At the rev-vdW-DF2 level, BHCl adsorbed on Rh(211) (remark: some starts fell apart, so it may be short-lived) shows a shortest adsorbate-to-substrate B–Rh bond distance of 2.09 Å, a shortest adsorbate-to-substrate H–Rh bond distance of 1.68 Å, a shortest adsorbate-to-substrate Cl–Rh bond distance of 2.56 Å, a d(B–H) in the adsorbate of 1.42 Å and a d(B–Cl) in the adsorbate of 1.90 Å.
According to rev-vdW-DF2, BN adsorbed on Al/Rh-terminated RhAl(110) has a shortest adsorbate-to-substrate B–Rh bond distance of 2.01 Å, a shortest adsorbate-to-substrate B–Al bond distance of 2.24 Å, a shortest adsorbate-to-substrate N–Al bond distance of 2.10 Å, a shortest adsorbate-to-substrate N–Rh bond distance of 2.16 Å and a d(B–N) in the adsorbate of 1.33 Å.